DFT results

BaPbTi₂O₆ [No. 25] was studied in GGA-PBEsol, where its Debye temperature from elastic constants equals 431.9 K.